DFT results

ordered MgSn0.6Si0.4P2 (I-4, #82) | r²SCAN+rVV10 | E_form: -0.45 eV/atom
Nd7ThRu8O24 (Pm, #6), (1 1 -1) surface | r²SCAN | specific surface energy: 1.66 J m⁻²
In2SnO5 (C2/c, #15) | HSE | average volume per atom: 12.8 A^3/atom
Ta5MoTe4 (Cmmm, #65), (0 1 0) surface | r²SCAN+rVV10 | specific surface energy: 0.25 J m⁻²
HfV2O7 (Pa-3, #205) | r²SCAN+U | magnetic moment per atom: 0.00 μ_B/atom
Ti6V4Fe3Ir3Bi2 (I-4m2) | r²SCAN | E_form: -0.41 eV/atom
Ti5Ru10Sn2Si3 (C2/m), (42-1) surface | r²SCAN+rVV10 | workfunction: 4.48 eV
Bi3SbS6 (P2_1/m, #11) | r²SCAN+rVV10 | mass per unit volume: 6.17 g/cc | cohesion energy: 3.28 eV/atom